Computed values

hydroxylated monoclinic HfO2 (-111) facet with 2.3 terminal OH and 2.3 μ-OH groups per nm², surface O atom (bonded to 2 Hf, and to C of the adsorbate; 0.8 Å below the adsorbate-free surface's top heavy atom) beside intact adsorbed HCHO, at a coverage of 0.76/nm² | r2SCAN on r2SCAN+rVV10 geometries (remark: a bond of the surface opens) | ground-state Bader charge of O -1.25 e | final-state Bader charge of O, including the core-hole charge -0.75 e
amorphous Ga-Zn oxide (Ga:Zn = 1:1), Ga atom (bonded to 4 O; 3.35 Å from the defect) at interstitial H (charge +1; as a hydroxyl; nearest metals Zn at 2.3 Å, Ga at 2.6 Å, Ga at 2.6 Å, Zn at 2.6 Å and Zn at 2.7 Å) | HSE06 on r2SCAN geometries (remark: such values missed their lab check; a learned potential made the glass) | C_Q (e²qQ/h) of ⁷¹Ga 13.1 MHz
the gas-phase abstraction SiH(N(CH3)2)3 + OH → SiH(N(CH2)(CH3))(N(CH3)2)2 + H2O | ωB97X-D3(BJ) | length of the first reactant's carbon–hydrogen bond undergoing reaction 1.10 Å | MBO of the reacting C–H bond in reactant 1 0.95 | partial charge on the reacting carbon atom of the first reactant (Hirshfeld) -0.06 e
bare RuAl(110) surface, ordered monolayer of the alkyne C14H26 (R-C≡CH → RCC* + ½ H2, R = dodecyl), coverage 3.99 molecules nm⁻², 1 per surface cell | rev-vdW-DF2 (remark: this kind of calculation missed its lab check; r2SCAN+rVV10's magnetism here may be an artefact) | height of the monolayer's topmost atom above that of the uncoated surface, excluding hydrogen atoms 12.7 Å
hexagonal lanthana, chromium dopant on a lanthanum site, chemical potentials referenced to the elemental phases | hybrid DFT (HSE06) (remark: a hybrid suits this metal reservoir poorly; not checked against measurements) | formation energy at the VBM for charge state +3 -0.38 eV
wurtzite GaN (P63mc), As on N's site next to Mn on Ga's site, charge +2, spin 1, about C3v symmetry, nucleus: Mn with 3 N at 1.80 to 1.81 Å and 1 As at 2.23 Å, part of the defect and with the most spin | hybrid DFT (HSE06) (remark: transition-metal guests' couplings missed their lab check; the orbital term is left out, and may be large) | ⁵⁵Mn Fermi contact parameter -47.3 MHz | ⁵⁵Mn anisotropic hyperfine coupling b (A∥ = a + 2b) 44.6 MHz
clean Rh(111), C atom (bonded to 3 H and Al, and to Rh of the surface) of intact adsorbed AlMe2(OiPr), at a coverage of 1.01/nm² | r2SCAN ΔSCF on r2SCAN+rVV10 geometries (remark: not checked against measurements; partly dissociated, with a bond stretched by over 18%; at best metastable, as a reacted form is lower) | core-level C 1s binding-energy shift (relative to C bonded to 3 H and Al in gaseous AlMe2(OiPr), 1.95 Å from its heavy neighbour, after adding the adsorbate-free surface's work function) -0.86 eV | initial-state part of the C 1s shift (relative to C bonded to 3 H and Al in gaseous AlMe2(OiPr), 1.95 Å from its heavy neighbour, after adding the adsorbate-free surface's work function) 2.22 eV | final-state (screening) part of the C 1s shift (relative to C bonded to 3 H and Al in gaseous AlMe2(OiPr), 1.95 Å from its heavy neighbour, after adding the adsorbate-free surface's work function) -3.08 eV
antipolar o-HfO2 (Pbca) with 12.5% Cr cation substitution compensated by 3.12% vacancies on the O sublattice, zero pressure, one Hf28Cr4O62 SQS | r2SCAN+rVV10 | V per cation 32.35 Å^3 | spin-only net moment per cell, calculation started from ferromagnetic alignment 12 Bohr magnetons
amorphous In-Ga-Zn-O (In:Ga:Zn = 3:2:1), Ga atom (bonded to 5 O; 3.08 Å from the defect) at interstitial H (charge +1; as a hydroxyl; nearest metals Ga at 2.4 Å, Zn at 2.5 Å, Ga at 2.8 Å, Zn at 2.9 Å and Ga at 3.1 Å) | DFT (r2SCAN) (remark: not checked against measurements; a learned potential made the glass; without the cell's charged background, about 0.2 eV higher per unit of positive charge; with the core hole its sign may differ) | initial-state Ga 1s core-level binding energy shift relative to the Ga average in the defect-free film 0.31 eV | Ga 1s binding energy shift in the initial-state approximation, relative to the same atom without the defect -0.16 eV
hydroxylated cubic bixbyite In2O3(111) (3.4 bridging OH/nm²), C atom (in C5H7O2; bonded to 3 H and C; one of 2 alike) of reacted acetylacetone (enol) (split into C5H7O2 (on In) and H (on O)), at a coverage of 0.56/nm² | PBEsol ΔSCF on r2SCAN+rVV10 geometries (remark: other products may be lower) | C 1s core ionization energy (relative to the vacuum level of the surface with no adsorbate, calibrated using one experimental peak) 289.35 eV
a shorted capacitor of polar (Pca21) Hf0.5Zr0.5O2 (111) between Pt(111) electrodes, 6 cation planes thick, ordered alloy, fcc Pt strained to fit the film, abrupt single-domain model, polarization counted from cubic fluorite, with Al in place of all the outermost cations and 1/2 O removed for each outermost cation at its top interface, polarized toward the top interface | HSE06 band edges on the r2SCAN+rVV10 line-up (remark: this method missed its lab check; an electrode reconstructed) | n-type SBH (polarization away from the interface) 2.86 eV | electron SBH at the interface on the head side of the polarization vector 3.32 eV | hole barrier height for polarization directed away from the interface 2.90 eV | p-type SBH (polarization into the interface) 2.44 eV
amorphous In-Ga-Zn-O (In:Ga:Zn = 1:1:2), O atom (bonded to 4 Zn at 1.92 to 2.06 Å), quenched structure 8, no defects | HSE06 on r2SCAN geometries (remark: such values missed their lab check; a learned potential made the glass) | ¹⁷O quadrupolar coupling constant C_Q -2.50 MHz
reactant complex of the gas-phase ligand exchange Rh(hfac)(CO)2 + AlCl3 → RhCl(CO)2 + Al(hfac)Cl2, singlet; hfac: hexafluoroacetylacetonate | PW6B95-D3(BJ)//ωB97X-D3(BJ) (remark: not checked against measurements) | enthalpy at 298 K with respect to the infinitely separated reactants -76.1 kJ mol⁻¹
hexagonal tantalum diboride (P6/mmm, No. 191), germanium dopant on a boron site | RPBE on r2SCAN geometries (remark: not checked against measurements) | heat of solution of germanium (references: bulk Ge and bulk B) 5.20 eV
MgSiO3 (amorphous), reaction Si-O + HBr → Si-Br + H-O of one molecule with one Si-O bond, lowest located in a site search for this bond type | r2SCAN on r2SCAN+rVV10 geometries (remark: barely checked against measurements; a learned potential made the glass; probably about 0.2 eV too low, to judge by coupled cluster on molecules; the search is unsure in glasses with a metal; the molecule may have easier ways to react; a higher saddle may lie on the way) | transition-state energy relative to the gas-phase molecule and pristine glass 1.46 eV
a Si vacancy near the interface of SiO2 on Si(111), 4.9 Å into the Si from interface 1, at a site bonded to 4 Si | HISS (remark: one site in one model; a nearby site is lower; a lower state of another sort isn't counted; the defect moves or rebonds away from this site; the same calculation in HSE06 missed its lab check) | effective correlation energy U for defect charge q = -1 0.53 eV